compound  space group  functional  spectral width of the hyperbolic regime [eV]  avg. Im ε_inter for λ from 800 to 2500 nm
SrRhAl2  Cmcm  DFT-r2SCAN  0.00  30